Computed values

At the LAK ΔSCF on r2SCAN geometries level, a hydroxyl's O at interstitial H (charge +1) in InGaZnO$_4$ in a low-density amorphous state at 5.53 g/cm³ (remark: a learned potential made the glass; some sites aren't minima in HSE06; some sites include a lasting rearrangement of the glass) shows an O 1s XPS BE shift variability between sites (1 SD, n = 32) of 0.45 eV.
According to HSE06-D3(BJ)//r2SCAN+rVV10, the reaction O-InMe2* + H → O-InMe(CH2)* + H2 (hydrogen abstraction by a radical; following O-H* + InMe3 → O-InMe2* + CH4; the grafted In is bonded to one O and one OH of the surface) on SiO$_2$(101) (α-cristobalite, 4.9 single silanols/nm²) (1.63 nm² cell) (remark: not checked against measurements) has a reaction barrier with respect to the adsorbed initial state of 0.37 eV, an E$_{TS}$ relative to the separated reactants of 0.39 eV, an activation barrier for the reverse reaction, starting from the adsorbed products of 0.39 eV and an overall kinetic barrier (largest E$_{later}$ − E$_{earlier}$ over all pairs of states, counting desorption) of 0.39 eV.
At the r2SCAN+rVV10 level, a lone Ir adatom on a double pseudomorphic Ru layer supported on Ir(111) (remark: not checked against measurements; the added element's arrangement is assumed) shows a ΔE$_{hop}$, easy direction of 0.654 eV.
According to RPBE//rev-vdW-DF2, the surface reaction CCHCHCHO(ads) + O(ads) → CCHCHCO(ads) + OH(ads) on Ru(10$\bar{1}$1) has a transition-state energy relative to the separately adsorbed reactants of 1.55 eV.